Simulation summary

Mo$_2$AsP (space group P-6m2, #187) (at the lattice parameters of Ta$_2$AsP) was studied in DFT (PBE), where its density of states within about 0.2 eV of the Fermi level equals 0.524 states/eV per atom and its mean Fermi velocity equals 4.915 10⁵ m/s.

Within SCAN, B2 PdBe is found to have a density of states within about 0.2 eV of the Fermi level of 0.386 states/eV per atom and a mean Fermi velocity of 6.168 10⁵ m/s.

Within DFT (PBEsol), NiB (space group Cmcm) (+3% biaxial strain in the (001) plane) is found to have a density of states within about 0.2 eV of the Fermi level of 0.302 states/eV per atom, a mean Fermi velocity of 4.335 10⁵ m/s, a Drude plasma energy (mean over directions) of 4.818 eV, a resistivity times mean free path, ρλ (mean over directions) of 10.93 10⁻¹⁶ Ω m², an energy relative to the unstrained cell of 18.65 meV/atom and a mean in-plane stress, positive in tension of 12.18 GPa.

rocksalt niobium monocarbide (space group Fm-3m, #225) (uniaxial strain ε = +1.5% along [001]) was studied in r2SCAN meta-GGA, where its density of states within about 0.2 eV of the Fermi level equals 0.358 states/eV per atom, its mean Fermi velocity equals 8.346 10⁵ m/s, its Drude plasma energy (mean over directions) equals 7.599 eV, its Drude plasma energy (in the basal plane) equals 7.644 eV, its Drude plasma energy (along c) equals 7.509 eV and its resistivity times mean free path, ρλ (mean over directions) equals 7.209 10⁻¹⁶ Ω m².